At the GGA-PBEsol level, Ba2SrTa2O8 in R-3m shows a formation energy from the elements of -3.02 eV per atom.

At the LDA level, ordered Hf0.5Zr0.5O3 in Pm, monoclinic (remark: doubtful: it includes the strain energy of another functional's geometry) shows a formation energy from the elements of -2.79 eV per atom.